orthorhombic MgCd₂S₃ (Imm2) | DFT-r2SCAN | max. EO coefficient r_ij 2.82 pm/V | maximum electro-optic figure of merit n³r 29.7 pm/V | largest n³r divided by the dielectric constant along the field 3.72 pm/V
Sr2NbN3 (C2/c) | DFT-r2SCAN | centroid of the Sr-projected phonon DOS 129 cm^-1 | centroid of the Nb-projected phonon DOS 271 cm^-1 | centroid of the N-projected phonon DOS 434 cm^-1
hexagonal K₆MnS₄ (P6₃mc) | r²SCAN+rVV10 | rms displacement of K along c at 298 K 0.157 Å | K RMS displacement ⊥ c at 298 K 0.146 Å | rms displacement of Mn along c at 298 K 0.121 Å | Mn RMS displacement ⊥ c at 298 K 0.111 Å | rms displacement of S along c at 298 K 0.132 Å | S RMS displacement ⊥ c at 298 K 0.125 Å
tetragonal Bi₃O₂Se₃ (I4/mmm), n-type carriers | r²SCAN+SOC (remark: The undoped crystal's own electrons and holes change the coefficient by 10 μV/K or more up to 10¹⁸ per cm³ at 300 K, up to 10¹⁹ at 600 K and up to 10²⁰ at 900 K, and the second set's often at heavier doping and lower temperature too. Those values hang on the gap, and on giving electrons and holes the same relaxation time. r2SCAN usually makes a gap too narrow. HSE06 gives these bands a gap of 0.38 eV) | S at carrier concentration 1e+18 cm⁻³ and T = 600 K -144 μV/K | S at carrier concentration 1e+19 cm⁻³ and T = 600 K -152 μV/K | S at carrier concentration 1e+20 cm⁻³ and T = 600 K -96 μV/K
tetragonal Ba₃In₂O₅Te (P4/mmm), n-type carriers | r²SCAN+SOC (remark: The undoped crystal's own electrons and holes change the coefficient by 10 μV/K or more up to 10¹⁹ per cm³ at 300 K, up to 10¹⁹ at 600 K and up to 10¹⁹ at 900 K, and the second set's often at heavier doping and lower temperature too. Those values hang on the gap, and on giving electrons and holes the same relaxation time. r2SCAN usually makes a gap too narrow. HSE06 gives these bands a gap of 0.42 eV) | S at carrier concentration 1e+18 cm⁻³ and T = 300 K -74 μV/K | S at carrier concentration 1e+19 cm⁻³ and T = 300 K -106 μV/K | S at carrier concentration 1e+20 cm⁻³ and T = 300 K -34 μV/K
rhombohedral Ca₃MoO₆ (R-3) | DFT-r2SCAN | temperature derivative of the valence band maximum energy at room temperature without thermal expansion 0.45 meV/K | zero-point renormalization of the valence band maximum at fixed lattice parameters 373 meV | VBM renormalization at room temperature without thermal expansion 449 meV
Tm2OS2 (P21/c), at 300 K | DFT-r2SCAN | lattice thermal conductivity (κ_l) along [100] 3.4 W/(m·K) | lattice thermal conductivity along [010] 4.3 W/(m·K) | lattice thermal conductivity along [001] 3.8 W/(m·K)
monoclinic Mg(VO)₂(PO₄)₂ (C2/m), 600 K | r²SCAN+U | lattice thermal conductivity (κ_l) along [100] 2.9 W/(m·K) | lattice thermal conductivity along [010] 4.6 W/(m·K) | lattice thermal conductivity along [001] 4.2 W/(m·K)
MgHg2S3 (Imm2) | r²SCAN+rVV10 (remark: without LO-TO splitting) | top zone-centre optical mode 356 cm^-1
orthorhombic vanadium pentoxide (Cmcm) | r²SCAN+rVV10 (remark: has imaginary modes) | largest imaginary phonon frequency -37 cm^-1 | maximum phonon wavenumber 1123 cm^-1 | highest zone-centre LO frequency 1123 cm^-1
monoclinic LaY₂In₃Te₆ (C2/m) | r²SCAN+SOC (remark: The undoped crystal's own electrons and holes change the coefficient by 10 μV/K or more up to 10¹⁸ per cm³ at 300 K, up to 10¹⁹ at 600 K and up to 10¹⁹ at 900 K, and the second set's often at heavier doping and lower temperature too. Those values hang on the gap, and on giving electrons and holes the same relaxation time. r2SCAN usually makes a gap too narrow. HSE06 gives these bands a gap of 0.28 eV) | intrinsic carrier density at room temperature 4e+17 per cm³ | intrinsic carrier density at 600 K 5.8e+18 per cm³ | intrinsic carrier density at 900 K 1.8e+19 per cm³
monoclinic Ba₂SrGa₂As₄ (C2/m), 600 K | r²SCAN+rVV10 | frequency at 50% cumulative lattice thermal conductivity 40 cm^-1 | frequency at 90% cumulative lattice thermal conductivity 95 cm^-1